First-principles data

## orthorhombic TbLuBr3 (Pbam, No. 55)
r²SCAN+rVV10 results
average volume per atom: 33 Å³ per atom

## MgGeSb2 (I-42d)
HSEsol results
magnetic moment per atom: 0.0 Bohr magnetons per atom

## tetragonal TiPt5Si (I4/mmm, No. 139)
r²SCAN results
bulk elastic modulus: 245 GPa

## rhombohedral LaGe30MoTe32 (R3m, No. 160)
r²SCAN+rVV10 results
bulk elastic modulus: 36 GPa

## (0001) 3R-NbS2 surface
r²SCAN+D4 results
E_surf: 0.1 J m⁻²

## BaSc3Ru2Ge (P4/nmm)
r²SCAN results
bulk elastic modulus: 60 GPa

## monoclinic Gd2MgNiO6 (P2_1/c, No. 14)
r²SCAN results
E_f: -2.8 eV per atom

## HfZr2O6 (Pbca)
HSE results
theoretical minimum vertical gap between the valence and conduction bands: 5.26 eV

## InTe (P2/m)
r²SCAN+rVV10 results
crystal density: 5.53 g/cm3
energy relative to competing phases: 12 meV/atom
cohesive energy: 2.98 eV per atom
lab value: InTe (tetragonal, I4/mcm): density = 6.29 g/cm³

## LiAl3As2S2 (Pmc21)
HSE results
theoretical minimum vertical gap between the valence and conduction bands: 2.63 eV
theoretical E_g (with SOC): 2.59 eV

## triclinic Sb2Si2As8Te3Se3 (P1, No. 1)
r²SCAN+rVV10 results
average volume per atom: 29 Å³ per atom

## LuAlO3 (P21/m)
TASK results
TASK-calculated energy separation between the lowest direct gap and the fundamental gap: 0.08 eV

## tetragonal Sr2LaW2N6 (I4/mmm, No. 139)
r²SCAN results
E_f: -1.2 eV per atom

## rhombohedral Mg3(BO3)2 (R-3, No. 148)
HSE results
theoretical minimum vertical gap between the valence and conduction bands: 7.55 eV
crystal density: 3.13 g/cm3
lab value: Mg3(BO3)2 (kotoite, Pnnm): density = 3.04 g/cm³ (given as specific gravity)

## (112) tetragonal NbPd2 surface (I4/mmm, No. 139)
r²SCAN results
workfunction: 3.8 eV

## triclinic Cs4Mo4(NSO3)(SO4)7 (P1, No. 1)
r²SCAN+U results
average volume per atom: 16 Å³ per atom